First-principles data

| Compound | Space group | Case | expt. | Method | Result |
|---|---|---|---|---|---|
| monoclinic LaY₇Ni₄F₃₂ | Cm | - | - | r2SCAN+U | density 4.61 g/cm³; energy above competing phases 54 meV/atom |
| rhombohedral Ca₂SeS | R3̄m | - | - | r2SCAN+rVV10 | density 3.27 g/cm³; energy above competing phases 7 meV/atom; cohesive energy 4.96 eV/atom |
| Ca2CdN2 | I4/mmm | - | - | optB86b-vdW | density 4.33 g/cm³; energy above competing phases -5 meV/atom; states at Fermi level 0.07 per eV per atom |
| trigonal Mn₂Pd₇Sn₃ | P3̄m1 | - | - | r2SCAN | density 10.30 g/cm³; energy above competing phases 17 meV/atom; cohesive energy 4.24 eV/atom; states at Fermi level 0.38 per eV per atom |
| cubic Ti₆PtBi | Pm3̄ | - | - | r2SCAN | density 8.41 g/cm³; energy above competing phases 22 meV/atom; cohesive energy 4.93 eV/atom; states at Fermi level 0.69 per eV per atom |
| tetragonal La₄Sb₃O₄ | I4/mmm | - | - | r2SCAN+rVV10 | density 6.37 g/cm³; energy above competing phases 16 meV/atom; cohesive energy 6.05 eV/atom; states at Fermi level 0.19 per eV per atom |
| tetragonal FeNi₄ | I4/m | - | Fe0.2Ni0.8 (alloy, fcc, Fm-3m): density = 8.65 g/cm³ (298 K) | r2SCAN | density 8.95 g/cm³; energy above competing phases 44 meV/atom; cohesive energy 4.72 eV/atom; states at Fermi level 1.01 per eV per atom |
| orthorhombic Nb₅Co | Cmmm | - | - | r2SCAN | density 8.70 g/cm³; energy above competing phases 91 meV/atom; cohesive energy 6.08 eV/atom; states at Fermi level 0.89 per eV per atom |
| n = 3 Ruddlesden–Popper Sr₄Ti₃O₁₀ | - | - | - | r2SCAN | density 5.06 g/cm³; energy above competing phases -1 meV/atom; cohesive energy 6.32 eV/atom |
| triclinic CuAl₂₄B₇N₃₂ | P1 | - | - | r2SCAN | density 3.30 g/cm³; energy above competing phases 237 meV/atom; cohesive energy 5.77 eV/atom |
| orthorhombic Na₂Ga₂GeS₆ | Fdd2 | - | density = 2.918 g/cm³ (orthorhombic, calculated from X-ray cell) | r2SCAN | density 2.86 g/cm³; energy above competing phases -28 meV/atom; cohesive energy 3.63 eV/atom |
| hexagonal C40 TiSi₂ | - | NM calculation | TiSi2 (Fddd): density = 4.043 g/cm³ | r2SCAN | density 4.12 g/cm³; cohesive energy 5.18 eV/atom; states at Fermi level 0.387 per eV per atom |